Computed values

- CaLaNi2Ge4 (Amm2): r²SCAN minimum Ni–Ge interatomic distance 2.32 Å, minimum Ca–Ge interatomic distance 3.16 Å, minimum La–Ge interatomic distance 3.19 Å
- Ni6Pd2N (Fm-3m): r²SCAN minimum Ni–N interatomic distance 1.90 Å, minimum Ni–Pd interatomic distance 2.60 Å